Computed values

Calculations on RbAgIn2Br8 (rubidium silver indium bromide) (P-1) with GGA-PBEsol yield a mean electron mass of 0.36 m_e.
Calculations on MgCdSn2O6 (magnesium cadmium tin oxide) (R3) with SevenNet-0 (machine-learned potential) yield a lowest optical phonon at the zone centre (negative if imaginary) of 112.1 cm⁻¹.
When unstrained MgSiO3 (enstatite, Pbca) is measured, the band gap is 8.8 eV (300 K, normal-incidence specular reflectance). Calculations on LiNbO3-type MgSiO3 (-2.4% biaxial strain in the (0001) plane) with PBE0@PBE yield a calculated band gap of 8.18 eV.
Calculations on LiInPCl (P2/m) (at 3 GPa) with PET-MAD-S 1.6 (machine-learned potential) yield a volume of 19.4 Å³/atom.